According to r2SCAN, ZrRuAu<sub>2</sub> (P4/mmm) has a volume of 16.9 A^3/atom.
At the r2SCAN level, La<sub>4</sub>PtGa<sub>3</sub> (Pmm2) shows a volume of 27.2 A^3/atom.
At the r2SCAN level, Rh<sub>4</sub>Zn<sub>3</sub>Sn (R-3m) shows a volume of 14.1 A^3/atom.
At the r2SCAN level, Tb<sub>5</sub>Ir<sub>4</sub>Ge<sub>10</sub> (P4/mbm) shows a volume of 19.2 A^3/atom.